* Ba2AgAs in No. 166: r2SCAN+rVV10 average volume per atom 39.0 A^3/atom